DFT results

compound  system  functional  remark  result
5-layer stack of WS2 in AbA CaC BcB AbA BaB stacking  site letters run upward through the stack, cations lowercase and anions uppercase  HSE06-D3(BJ) on r²SCAN+rVV10 geometries  not checked against measurements  change in electrostatic potential from the bottom vacuum to the top vacuum 147.9 mV; out-of-plane 2D polarisation (positive upwards) 1.310 pC/m
monolayer HfSe2 on monolayer GaSe (parallel, AbbA CaB stacking)  stacking listed bottom to top, anions in uppercase, layers strained to a common in-plane lattice constant  rev-vdW-DF2  not checked against measurements  change in electrostatic potential from the bottom vacuum to the top vacuum 40.5 mV; rigid-layer shear (C) mode frequency 10.6 cm⁻¹; interlayer breathing mode frequency in the rigid-layer approximation 25.0 cm⁻¹
a parallel bilayer of WSe2 in AbA BcB stacking  at -2% biaxial strain, sites lettered from the bottom, anions in capitals  rev-vdW-DF2  not checked against measurements  change in electrostatic potential from the bottom vacuum to the top vacuum -44.9 mV; rigid-layer shear (C) mode frequency 14.4 cm⁻¹; interlayer breathing mode frequency in the rigid-layer approximation 25.0 cm⁻¹; energy spacing between the highest and second-highest valence bands at K 52 meV; difference in mean electrostatic potential at the atomic sites (upper layer minus lower) -42.6 mV
parallel bilayer of SnS2 on H-MoTe2 in AbA BcA stacking  stacking listed bottom to top, anions in uppercase, layers strained to a common in-plane lattice constant  rev-vdW-DF2  not checked against measurements  change in electrostatic potential from the bottom vacuum to the top vacuum -310.3 mV; rigid-layer shear (C) mode frequency 20.3 cm⁻¹; interlayer breathing mode frequency in the rigid-layer approximation 31.0 cm⁻¹
WSSe/MoSe2 heterobilayer with AbA BcB stacking (top layer Se-W-S from the bottom up)  stacking listed bottom to top, anions in uppercase, layers strained to a common in-plane lattice constant  rev-vdW-DF2 in Quantum ESPRESSO on VASP's geometries  not checked against measurements; a Janus layer's step is sensitive to this code's pseudopotentials  change in electrostatic potential from the bottom vacuum to the top vacuum -649.4 mV
stack of α-In2Se3 (fourfold side down), α-In2Se3 (fourfold side up) and α-In2Se3 (fourfold side down) (bottom to top) in AbBcA BaCcB CaAbC stacking  site letters run upward through the stack, cations lowercase and anions uppercase  HSE06-D3(BJ) on r²SCAN+rVV10 geometries  not checked against measurements  change in electrostatic potential from the bottom vacuum to the top vacuum -1383.8 mV; out-of-plane 2D polarisation (positive upwards) -12.252 pC/m
monolayer SnS2 on monolayer GaS (parallel, AbbA CaB stacking)  stacking listed bottom to top, anions in uppercase, layers strained to a common in-plane lattice constant  HSE06-D3(BJ) on r²SCAN+rVV10 geometries  not checked against measurements  change in electrostatic potential from the bottom vacuum to the top vacuum 7.4 mV
1L SnSe2 on 1L ZrSe2 in parallel orientation with AbC BcA registry  stacking listed bottom to top, anions in uppercase, layers strained to a common in-plane lattice constant  rev-vdW-DF2  not checked against measurements  change in electrostatic potential from the bottom vacuum to the top vacuum -99.9 mV; rigid-layer shear (C) mode frequency 11.5 cm⁻¹; interlayer breathing mode frequency in the rigid-layer approximation 29.1 cm⁻¹
antiparallel bilayer of Bi2Se3 on InSe in AbbA BaCbA stacking  stacking listed bottom to top, anions in uppercase, layers strained to a common in-plane lattice constant  rev-vdW-DF2  not checked against measurements  change in electrostatic potential from the bottom vacuum to the top vacuum 19.3 mV; rigid-layer shear (C) mode frequency 10.1 cm⁻¹; interlayer breathing mode frequency in the rigid-layer approximation 22.0 cm⁻¹
a bilayer of GaSe-type Ga2SSe (Se-Ga-Ga-S from the bottom) on H-MoTe2 in AbA CaaC stacking  sites lettered from the bottom, anions in capitals, strained to a common lattice  rev-vdW-DF2  not checked against measurements  change in electrostatic potential from the bottom vacuum to the top vacuum -172.2 mV; rigid-layer shear (C) mode frequency 13.2 cm⁻¹; interlayer breathing mode frequency in the rigid-layer approximation 24.9 cm⁻¹
parallel-stacked bilayer MoS2 in AbA BcB registry  site letters run upward through the stack, cations lowercase and anions uppercase  optB86b-vdW  not checked against measurements  change in electrostatic potential from the bottom vacuum to the top vacuum -59.2 mV; rigid-layer shear (C) mode frequency 22.0 cm⁻¹; interlayer breathing mode frequency in the rigid-layer approximation 36.3 cm⁻¹; energy spacing between the highest and second-highest valence bands at K 64 meV; difference in mean electrostatic potential at the atomic sites (upper layer minus lower) -57.2 mV
bilayer of H-WSTe (Te-W-S from the bottom) on WSe2 midway between AbA BcB and AbA CaC stacking  stacking listed bottom to top, anions in uppercase, layers strained to a common in-plane lattice constant  optB86b-vdW  not checked against measurements  change in electrostatic potential from the bottom vacuum to the top vacuum -1313.7 mV
bilayer of WSSe (Se-W-S from the bottom) on WSe2 in AbA AbA stacking  stacking listed bottom to top, anions in uppercase, layers strained to a common in-plane lattice constant  rev-vdW-DF2  not checked against measurements  change in electrostatic potential from the bottom vacuum to the top vacuum -705.8 mV
1L PtSe2 on 1L HfS2 with parallel alignment and AbC-AbC stacking order  stacking listed bottom to top, anions in uppercase, layers strained to a common in-plane lattice constant  HSE06-D3(BJ) on r²SCAN+rVV10 geometries  not checked against measurements  change in electrostatic potential from the bottom vacuum to the top vacuum -76.5 mV
4-layer stack of InSe in AbbA BccB CaaC BccB stacking  site letters run upward through the stack, cations lowercase and anions uppercase  HSE06-D3(BJ) on r²SCAN+rVV10 geometries  not checked against measurements  change in electrostatic potential from the bottom vacuum to the top vacuum 0.8 mV; out-of-plane 2D polarisation (positive upwards) 0.007 pC/m
antiparallel bilayer PtSe2 with AbC AcB stacking  site letters run upward through the stack, cations lowercase and anions uppercase  optB86b-vdW  not checked against measurements  change in electrostatic potential from the bottom vacuum to the top vacuum 84.3 mV; rigid-layer shear (C) mode frequency 18.2 cm⁻¹; interlayer breathing mode frequency in the rigid-layer approximation 27.4 cm⁻¹; difference in mean electrostatic potential at the atomic sites (upper layer minus lower) 71.7 mV